{"compound": "hydrogen-passivated Si(100)-2×1 surface with a single H on every dimer atom", "system": "surface Si atom (bonded to H and 2 Si, and to C of the adsorbate; 0.1 Å above the adsorbate-free surface's top heavy atom) beside reacted CO2 (inserted into a surface Si-Si bond), at a coverage of 0.85/nm²", "method": "r2SCAN+rVV10", "remark": "other products may be lower", "bond length Si-H [Å]": 1.49, "bond length Si-Si [Å]": 2.35, "bond length Si-C (to the adsorbate) [Å]": 1.94}